First-principles data

Th3P4-type Gd<sub>3</sub>S<sub>4</sub>; r2SCAN; density ρ: 6.72 g/cc
HfNi<sub>12</sub>Zn<sub>3</sub> [P4/mmm, No. 123]; r2SCAN; DOS at E<sub>F</sub>: 0.63 per eV per atom